Calculated properties

Formula	Space group	Case	Functional	Result
MoW2Nb	Cmm2, orthorhombic	-3% (010) biaxial strain	DFT (PBE)	DOS within ~0.2 eV of EF 0.436 states/eV per atom; Fermi-surface average of vF 7.527 10⁵ m/s
Ni2ZnGe	Fm-3m	-	revPBE	E_form -0.21 eV/atom